Calculated properties

Q: What does r2SCAN give for Nb12ZnSn3 (space group Pmmm)?
A: The volume is 18.3 Å³ per atom.